Formula; Space group; Theory; Pu spin moment magnitude (with SOC) [μ_B]; Total spin moment (SOC included) [μB per formula unit]
KSr2PuBr8; P2/m; r2SCAN+U; 4.65; 4.86